Calculations on TaNbW$_{4}$Mo$_{2}$ [P$\bar{4}$m2, No. 115] with PBEsol yield a lowest optical phonon at the zone centre (negative if imaginary) of 126.3 cm⁻¹, a resistivity from phonons at 300 K (in the basal plane) of 5.471 μΩ cm, a resistivity from phonons at 300 K (along c) of 5.328 μΩ cm, an electron-phonon coupling constant λ of 0.240 and an electrons' mean free path at 300 K of 17.55 nm.
With PBEsol, we obtain for Ga2BAs3 [Imm2] a lowest optical phonon at the zone centre (negative if imaginary) of 75.56 cm⁻¹, a mean lattice thermal conductivity at 300 K of 33.37 W/(m K) and a mean lattice thermal conductivity at 300 K with a single isotope of each element of 34.26 W/(m K).